{"formula": "clean Cu(111)", "case": "reaction [C4H9S]* + Ru(dmbd)(CO)3 → [C4H9S]Ru(dmbd)(CO)2* + CO (Ru(dmbd)(CO)3 = tricarbonyl(2,3-dimethylbutadiene)ruthenium) at a full inhibitor layer of butanethiol (bound by BuSH → C4H9S* + ½ H2; 6.1 per nm²), less one molecule per cell,, lateral cell area 1.48 nm², under 10 Pa of gas", "xc": "transition-state theory on r²SCAN+rVV10", "remark": "not checked against measurements; a higher saddle may lie on the way; a spectator ligand has slipped on or left its metal; with estimated vibrations", "log₁₀ of the Arrhenius prefactor for the surface reaction starting from the adsorbed state, in s⁻¹, at 250 °C": 11.1, "log10[k(250 °C)/s⁻¹] for the adsorbed precursor state reacting": -19.6}
{"formula": "Ba-alloyed SrTiO3 perovskite with 3 Ba on the Sr sublattice per 4 formula units", "case": "lowest arrangement found, (110) film at +2% biaxial strain, space group Pm", "xc": "r²SCAN+rVV10", "remark": "not checked against measurements; for one orientation of the dopants", "average Ba bond length [angstrom]": 2.843, "minimum first-shell bond length R_min of Ba [angstrom]": 2.753, "effective coordination number (ECN) of barium": 11.8, "largest deviation of Ba from its ideal lattice site [angstrom]": 0.12, "average Sr bond length [angstrom]": 2.799, "minimum first-shell bond length R_min of Sr [angstrom]": 2.670}
{"formula": "amorphous In-Ga oxide (In:Ga = 1:5)", "case": "Ga atom (bonded to 4 O; 3.88 Å from the defect) at an O vacancy (charge 0; the missing O was bonded to 3 Ga; nearest metals Ga at 1.5 Å, Ga at 1.6 Å, Ga at 2.2 Å, Ga at 3.5 Å and Ga at 3.9 Å)", "xc": "r2SCAN", "remark": "such values missed their lab check; a learned potential made the glass", "gallium-71 quadrupolar coupling C_Q [MHz]": 15.7, "EFG tensor asymmetry": 0.83}
{"formula": "amorphous Al2O3 with 7.2×10¹⁴ F atoms/cm²", "case": "ligand transfer F* + SiHCl(CH3)2 → H* + SiFCl(CH3)2, which hands H to a top Al atom (originally bonded to 2 O and 2 F), simulation cell with a 1.11 nm² cross-section parallel to the surface", "xc": "ωB97M-V//r²SCAN+rVV10", "remark": "not checked against measurements; one patch of a glass that a learned potential made; the surface is metastable, as it has a lower form", "adsorption energy E_ads prior to reaction, with negative values for exothermic adsorption [eV]": -0.92, "energy of the separated products relative to the separated reactants [eV]": 0.31, "reaction energy from the separated reactants to the adsorbed products, before desorption [eV]": -0.33, "E_des of the gaseous product [eV]": 0.64}
{"formula": "InCl2⁻ formation through loss of neutral NiPr2 in DEA to gaseous InCl2(NiPr2)", "xc": "PBE0-D3(BJ)//ωB97X-D3(BJ)", "remark": "not checked against measurements", "0 K thermochemical limit for the reaction [eV]": -0.94}
{"formula": "elementary step RhI2* → RhI* + I* at the Al/Rh-terminated (110) surface of RhAl", "xc": "RPBE//rev-vdW-DF2", "E_TS − E_IS, with the adsorbed reactant as initial state [eV]": 0.53}
{"formula": "beryllium–argon neutral-atom pair in isolation", "case": "lowest electronic state found, interaction energy divided by the bare nuclear Coulomb repulsion", "xc": "scalar-relativistic r²SCAN", "remark": "not checked against measurements", "screening function at an interatomic distance of 2.2 Å": 0.00176, "screening function at an interatomic distance of 2.4 Å": 0.00125, "screening function at an interatomic distance of 2.6 Å": 0.000864, "screening function at an interatomic distance of 2.8 Å": 0.000569, "screening function at an interatomic distance of 3 Å": 0.000356, "screening function at an interatomic distance of 3.25 Å": 0.000183}
{"formula": "amorphous In-Ga-Zn-O (In:Ga:Zn = 2:1:3)", "case": "O atom (bonded to 2 In and 2 Zn; to 3 In and 2 Zn without the defect; 3.16 Å from the defect) at an O vacancy holding one H (charge -1; as H on metal; the missing O was bonded to 1 In and 2 Zn; nearest metals Zn at 1.9 Å, Zn at 2.2 Å, In at 2.4 Å, In at 2.8 Å and Zn at 3.1 Å)", "xc": "LAK on r²SCAN geometries", "remark": "such values missed their lab check; a learned potential made the glass; it may ionize in a larger cell; metals trap two of the electrons, and in HSE06 such forms are almost never as stable as charge +1; the sign means little, as η is near 1", "oxygen-17 quadrupolar coupling C_Q [MHz]": 1.65}
{"formula": "6-atom Ir cluster on TiN(111), with a full layer of O in the places of the next N, and H on one O in three", "case": "most stable cluster geometry obtained, surface reaction not included", "xc": "PBEsol", "remark": "the same calculation in r2SCAN+rVV10 missed its lab check; a larger cell may hold a lower, longer shape; rests on an intact structure that is metastable against reacting with the surface; an idealized termination", "E/atom above the bulk metal [eV]": 3.06, "binding energy per atom relative to free atoms (positive = bound) [eV]": 5.31, "fragmentation energy into adsorbed clusters of 4 and 2 atoms [eV]": 5.09, "fragmentation energy into adsorbed clusters of 3 and 3 atoms [eV]": 6.01}
{"formula": "InGaZnO4", "sg": "#10", "case": "point defect Sb_Ga, ordered cation arrangement, most stable geometry at each charge q", "xc": "DD-r²SCAN", "remark": "not checked against measurements", "lowest principal value of the elastic dipole tensor for q = +2, E_F = E_VBM (positive = expansive) [eV]": 7.2, "second-largest principal value of the elastic dipole tensor P_ij at q = +2 with the Fermi level at the valence band edge (positive sign for expansion) [eV]": 11.1, "P_1 in the +2 charge state for E_F = E_v (elastic dipole principal values ordered P_1 ≥ P_2 ≥ P_3, positive for dilatation of the crystal) [eV]": 19.0}
{"formula": "substrate-free ZrO2 film with a thickness of 5 cation layers, cut parallel to the (111) plane of the polar Pca21 crystal", "case": "c as the polar axis, 4 surface oxygen exchanged one-for-one for NH on each side per 46 Å² cell", "xc": "r²SCAN+rVV10", "remark": "the same calculation in HSE06 missed its lab check; sensitive to the arrangement of H; the k-mesh can miss a band edge", "ionisation energy I from bulk E_v at the surface with positive bound charge [eV]": 4.85, "ionization energy from the bulk VBM at the negative polar surface [eV]": 6.12}
{"formula": "CH3* + O* -> CH2* + OH* on Mo (110)", "xc": "harmonic transition-state theory on r²SCAN+rVV10//rev-vdW-DF2", "remark": "the same calculation in rev-vdW-DF2 missed its lab check on barriers", "log10 of the site-normalized forward rate constant in s⁻¹ at unit coverages, 200 °C": -1.2, "log10 of the site-normalized forward rate constant in s⁻¹ at unit coverages, 300 °C": 1.3, "log10 of the site-normalized forward rate constant in s⁻¹ at unit coverages, 400 °C": 3.1, "log10(k_rev/s⁻¹) at 300 °C, per site at unit coverages": 7.8}
{"formula": "pristine NiAl(110)", "case": "F atom (bonded to Al of the surface) of reacted SF4 (split into S (on Al and Ni), 2 × F (on Al and Ni) and 2 × F (on Al)), surface coverage 1.08 nm⁻²", "xc": "r²SCAN ΔSCF on r²SCAN+rVV10 geometries", "remark": "not checked against measurements; other products may be lower", "F 1s binding energy plus the adsorbate-free surface's work function, minus the mean 1s binding energy of the inequivalent F atoms bonded to S in gaseous SF4 [eV]": -5.05, "initial-state part of the F 1s shift (relative to F bonded to S in gaseous SF4, the mean over its unlike such atoms, after adding the adsorbate-free surface's work function) [eV]": -1.98, "final-state (screening) part of the F 1s shift (relative to F bonded to S in gaseous SF4, the mean over its unlike such atoms, after adding the adsorbate-free surface's work function) [eV]": -3.07}
{"formula": "gas-phase ion-pair formation e⁻ + InMe2(NC4H8) → InMe(NC4H8)⁺ + CH3⁻ + e⁻", "case": "ligand: pyrrolidino", "xc": "ωB97M-V//ωB97X-D3(BJ)", "remark": "not checked against measurements", "0 K thermochemical limit for the reaction [eV]": 8.74}
{"formula": "w-Al0.75Sc0.25N:La with La at 8.33% of cation sites", "case": "stress-free, Al32Sc12La4N48 SQS supercell, one configuration", "xc": "HSE06", "longitudinal acoustic velocity along c (open circuit) [km s⁻¹]": 8.44}
{"formula": "bare W(110)", "case": "reaction HfCp2Me2 → Hf(C5H5)2Me* + Me* (HfCp2Me2 = bis(cyclopentadienyl)dimethylhafnium) at a full inhibitor layer of acetic acid (bound by AcOH → C2H3O2* + ½ H2; 7.4 per nm²), 1.48 nm² cell, gas at 10 Pa", "xc": "transition-state theory on r²SCAN+rVV10", "remark": "not checked against measurements; from a constrained structure, not a true saddle; the final products' energy is unknown; with estimated vibrations", "lg(r_net / s⁻¹) per site, competing pathways excluded, T = 150 °C": -84.6, "lg(r_net / s⁻¹) per site, competing pathways excluded, T = 250 °C": -69.2, "lg(r_net / s⁻¹) per site, competing pathways excluded, T = 350 °C": -58.7}